Calculated properties

We ran r2SCAN on the dysprosium aluminum germanide Dy₂AlGe₂ in P4/mbm (remark: metallic, and in good metals electrons carry most of the heat) and found that its B/G ratio is 1.56, its P-wave velocity V_P is 4.52 km/s, its shear wave velocity is 2.66 km/s, its mean acoustic wave velocity is 2.94 km/s, its Debye temperature is 319 K and its minimum lattice thermal conductivity is 0.72 W/(m·K).
When PbTi4(PO4)6 in R-3 is calculated with r2SCAN, the B/G ratio is 1.25, the P-wave velocity V_P is 6.37 km/s, the shear wave velocity is 3.96 km/s, the mean acoustic wave velocity is 4.37 km/s, the Debye temperature is 552 K and the minimum lattice thermal conductivity is 1.4 W/(m·K).
When the calcium cobalt silicide CaCo₂Si₃ in Cmcm is calculated with r2SCAN (remark: metallic, and in good metals electrons carry most of the heat), the B/G ratio is 1.86, the P-wave velocity V_P is 7.24 km/s, the shear wave velocity is 4.05 km/s, the mean acoustic wave velocity is 4.51 km/s, the Debye temperature is 554 K and the minimum lattice thermal conductivity is 1.5 W/(m·K).
We ran r2SCAN on the Ti-Co-Ir compound Ti₂Co₃Ir₃ in Pmmm (remark: metallic, and in good metals electrons carry most of the heat) and found that its B/G ratio is 1.73, its P-wave velocity V_P is 5.38 km/s, its shear wave velocity is 3.08 km/s, its mean acoustic wave velocity is 3.42 km/s, its Debye temperature is 431 K and its minimum lattice thermal conductivity is 1.1 W/(m·K).
We ran r2SCAN+U+rVV10 on Mn3TiO8 in R-3m and found that its B/G ratio is 1.48, its P-wave velocity V_P is 5.88 km/s, its shear wave velocity is 3.51 km/s, its mean acoustic wave velocity is 3.88 km/s, its Debye temperature is 525 K and its minimum lattice thermal conductivity is 1.5 W/(m·K).
When the Ba-Sr-Ca-Au compound BaSr₂CaAu in P4/mmm is calculated with r2SCAN (remark: metallic, and in good metals electrons carry most of the heat), the B/G ratio is 1.87, the P-wave velocity V_P is 2.95 km/s, the shear wave velocity is 1.65 km/s, the mean acoustic wave velocity is 1.83 km/s, the Debye temperature is 152 K and the minimum lattice thermal conductivity is 0.27 W/(m·K).
We ran r2SCAN on the Mn-Co-Rh compound MnCoRh₂ in P4/mmm (remark: metallic, and in good metals electrons carry most of the heat) and found that its B/G ratio is 2.10, its P-wave velocity V_P is 5.66 km/s, its shear wave velocity is 3.06 km/s, its mean acoustic wave velocity is 3.41 km/s, its Debye temperature is 426 K and its minimum lattice thermal conductivity is 1.2 W/(m·K).
We ran r2SCAN on ZnYAsO in R3̄m and found that its B/G ratio is 1.81, its P-wave velocity V_P is 5.40 km/s, its shear wave velocity is 3.05 km/s, its mean acoustic wave velocity is 3.39 km/s, its Debye temperature is 390 K and its minimum lattice thermal conductivity is 0.95 W/(m·K).